Computed values

When NiCoSi<sub>2</sub> (No. 4) is calculated with r²SCAN, the formation energy is -0.44 eV/atom. When NbAlO<sub>3</sub> (No. 4) is calculated with r²SCAN, the magnetic moment is 0.00 μB/atom. We ran r²SCAN on BiTaHf<sub>2</sub> (No. 129) and found that its magnetic moment is 0.00 μB/atom. When Bi<sub>3</sub>Sb<sub>2</sub>Br<sub>2</sub> (No. 166) is calculated with r²SCAN+D4 (remark: the magnetic order is undecided), the magnetic moment is 0.05 μB/atom. We ran r²SCAN on the (0001) surface of K<sub>3</sub>Cs (No. 194) and found that its surface energy is 0.10 J/m2. When wurtzite ZnS (P63mc) is calculated with an optimally tuned hybrid (PBE-based), the tuned share of exact exchange at short range is 32.0 % and the spread of the Wannier function that it's tuned on is 1.99 Å². When the (10-2) surface of HfMgGe<sub>3</sub>O<sub>9</sub> (No. 2) is calculated with r²SCAN, the surface energy is 1.21 J/m2. We ran r²SCAN on Ta<sub>3</sub>C<sub>2</sub>N (No. 71) and found that its density is 14.63 g/cm³, its energy above competing phases is 85 meV/atom, its cohesive energy is 8.14 eV/atom and its states at Fermi level is 0.28 per eV per atom. We ran r²SCAN+rVV10 on In<sub>4</sub>Mg<sub>3</sub>Se<sub>9</sub> (No. 5) and found that its density is 4.62 g/cm³, its energy above competing phases is 27 meV/atom and its cohesive energy is 3.48 eV/atom. When Ca2Be19N14 (P1) is calculated with r²SCANh, the volume is 7.4 Å³/atom. When VGaO<sub>4</sub> (No. 63) is calculated with r²SCAN+U+rVV10, the bulk modulus is 114 GPa. We ran HSEsol on TlAg4Mg8Ga3Se16 (P-4m2) and found that its volume is 25.5 Å³/atom. When InNaSi<sub>2</sub>P<sub>4</sub> (No. 82) is calculated with HSE, the computed band gap is 1.70 eV. When Hf<sub>3</sub>Te<sub>2</sub> (No. 139) is calculated with optB86b-vdW, the volume is 24.4 Å³/atom. We ran r²SCAN on the (0001) surface of ScH<sub>2</sub>Br (No. 166) and found that its surface energy is 0.03 J/m2. We ran r²SCAN+rVV10 on NiSnP2S6 (R3) and found that its formation energy is -0.35 eV/atom. We ran r²SCAN+rVV10 on KGe<sub>3</sub>P<sub>3</sub> (No. 12) and found that its formation energy is -0.20 eV/atom. When MnU2O6 (Immm) is calculated with HSE, the computed band gap is 2.59 eV. When the (01-12) surface of Ti2Ga2O (R-3m) is calculated with r²SCAN, the surface energy is 0.97 J/m2. When Zn<sub>2</sub>CdMgS<sub>4</sub> (No. 82) is calculated with r²SCAN+rVV10, the volume is 21.4 Å³/atom. When CuKO<sub>2</sub> (No. 63) is calculated with r²SCAN+U, the shear modulus is 19 GPa and the Young's modulus is 49 GPa. When Sc<sub>7</sub>PbB<sub>12</sub>Bi (No. 156) is calculated with r²SCAN+rVV10, the formation energy is -0.80 eV/atom. We ran HSE on SnGe<sub>2</sub>Si (No. 122) and found that its volume is 24.7 Å³/atom. When Zr<sub>12</sub>CsSi<sub>12</sub>Te<sub>8</sub>Se<sub>4</sub>I (No. 65) is calculated with r²SCAN+rVV10, the volume is 22.5 Å³/atom.